Compound & Symmetry & System & Functional & Remark & E$_{surf}$ [J/m2] \\
\hline
dreyerite (VBiO$_{4}$) & - & (110) surface, 10.3 Å film & r²SCAN & doubtful: it includes the strain energy of another functional's geometry & 0.55 \\
Ga$_{3}$P$_{2}$As(100) surface & Imm2, no. 44 & 7.8 Å film & PBEsol+D3 & doubtful: it includes the strain energy of another functional's geometry & 1.01 \\
fluorite-type LuH$_{2}$(110) surface & - & 7.1 Å film & MACE-MPA-0 (machine-learned potential) & - & 1.10 \\
tetragonal WSi$_{2}$(001) surface & - & 11.7 Å film & PET-OMAD-S (machine-learned potential) & - & 2.48 \\
GaIn$_{4}$As$_{4}$Sb(11$\bar{2}$0) surface & R3m, no. 160 & 6.5 Å film & PBE & doubtful: it includes the strain energy of another functional's geometry & 0.46 \\
WGeSi(100) surface & Cmcm, no. 63 & 9.3 Å film & r2SCAN+rVV10 & doubtful: it includes the strain energy of another functional's geometry & 2.34 \\
thortveitite (Sc$_{2}$Si$_{2}$O$_{7}$) & C2/m, no. 12 & (110) surface, 15.4 Å film & PBE & - & 0.80 \\
YKS$_{2}$(11$\bar{2}$0) surface & R$\bar{3}$m, no. 166 & 6.1 Å film & PBEsol & doubtful: it includes the strain energy of another functional's geometry & 0.82 \\
Ni$_{2}$LaGe$_{2}$(100) surface & I4/mmm, no. 139 & 6.2 Å film & MACE-MPA-0 (machine-learned potential) & - & 1.20 \\
WHfC(11$\bar{2}$0) surface & P3m1, no. 156 & 7.7 Å film & SevenNet-0 (machine-learned potential) & - & 2.44 \\
Ru$_{2}$VTa(110) surface & P4/mmm, no. 123 & 6.2 Å film & PBE & doubtful: it includes the strain energy of another functional's geometry & 2.57 \\
AlGa$_{2}$P$_{2}$Sb(11$\bar{2}$0) surface & P3m1, no. 156 & 4.1 Å film & PBE & - & 0.43 \\